Calculated properties

With r²SCAN50, we obtain for a substitutional Ti impurity at the Cd site in tetragonal Cu2CdGeTe4 [I-42m, No. 121] (1-in-5 replacement) (remark: doubtful: a hybrid seldom loses a moment, so this one has probably kept a false state from its start) a theoretical widest gap near the Fermi level of 1.699 eV, a theoretical gap between filled and empty levels of 1.699 eV, a net spin moment of the cell of 0.000 μB and a largest spin moment on one atom of 0.970 μB.
Calculations on cubic ZrRhCuIn [F-43m, No. 216] with PET-OMAD-S (machine-learned potential) (remark: without LO-TO splitting) yield a highest zone-center phonon of 188 cm-1.